{"formula": "CsLuO2", "sg": "R-3m", "xc": "r2SCAN", "net magnetization [Bohr magnetons per atom]": 0.00}
{"formula": "MoGe2", "sg": "Fddd", "xc": "r2SCAN", "net magnetization [Bohr magnetons per atom]": 0.00}
{"formula": "Pd3Ag2Au4", "sg": "P31m", "xc": "r2SCAN", "net magnetization [Bohr magnetons per atom]": 0.00}
{"formula": "Ba6Mg19Al4", "sg": "F-43m", "xc": "r2SCAN", "remark": "the magnetic order is undecided", "net magnetization [Bohr magnetons per atom]": 0.03}
{"formula": "YPtIn2", "sg": "Cmcm", "xc": "r2SCAN", "net magnetization [Bohr magnetons per atom]": 0.00}
{"formula": "BaScSn", "sg": "P4/nmm", "xc": "r2SCAN+rVV10", "net magnetization [Bohr magnetons per atom]": 0.00}
{"formula": "LaBi3O4S2", "sg": "Pm", "xc": "r2SCAN", "net magnetization [Bohr magnetons per atom]": 0.00}
{"formula": "Ra2VO2N2H", "sg": "Pnma", "xc": "r2SCAN+D4", "net magnetization [Bohr magnetons per atom]": 0.00}
{"formula": "CaSb2Br2", "sg": "P-3m1", "xc": "vdW-DF3-opt2", "net magnetization [Bohr magnetons per atom]": 0.00}
{"formula": "La6(NH2)2As5", "sg": "P2_1/c", "xc": "r2SCAN+D4", "net magnetization [Bohr magnetons per atom]": 0.00}
{"formula": "TiNb2S6", "sg": "P-3m1", "xc": "vdW-DF-cx", "net magnetization [Bohr magnetons per atom]": 0.00}
{"formula": "Ta3O6N", "sg": "Pa-3", "xc": "HSE06", "net magnetization [Bohr magnetons per atom]": 0.00}
{"formula": "PrNiRhAs2", "sg": "P4/nmm", "xc": "r2SCAN", "remark": "4f moments left out; the magnetic order is undecided", "net magnetization [Bohr magnetons per atom]": 0.00}
{"formula": "Bi10Se3", "sg": "R-3m", "xc": "r2SCAN+rVV10", "net magnetization [Bohr magnetons per atom]": 0.00}
{"formula": "ordered ScHf0.75Zr0.25Fe4", "sg": "P-43m", "xc": "r2SCAN", "net magnetization [Bohr magnetons per atom]": 1.17}
{"formula": "Ba6Sc2Al3IrO15", "sg": "P-6m2", "xc": "r2SCAN", "net magnetization [Bohr magnetons per atom]": 0.00}
{"formula": "Ni2IrPt2", "sg": "P2/m", "xc": "r2SCAN", "net magnetization [Bohr magnetons per atom]": 0.58}
{"formula": "La3BiO6", "sg": "Ia-3", "xc": "HSEsol", "net magnetization [Bohr magnetons per atom]": 0.00}
{"formula": "CaBi6S9", "sg": "P-31m", "xc": "r2SCAN+rVV10", "net magnetization [Bohr magnetons per atom]": 0.00}
{"formula": "Na3As", "sg": "P6_3/m", "xc": "r2SCAN+rVV10", "net magnetization [Bohr magnetons per atom]": 0.00}
{"formula": "Ti3W2C4N", "sg": "P6_3mc", "xc": "r2SCAN", "net magnetization [Bohr magnetons per atom]": 0.00}
{"formula": "Nb8Si11As5", "sg": "Amm2", "xc": "r2SCAN", "net magnetization [Bohr magnetons per atom]": 0.00}
{"formula": "Zr4C3O2", "sg": "R-3m", "xc": "r2SCAN", "net magnetization [Bohr magnetons per atom]": 0.00}
{"formula": "Y7TiIr16O48", "sg": "P31m", "xc": "r2SCAN", "remark": "the magnetic order is undecided", "net magnetization [Bohr magnetons per atom]": 0.00}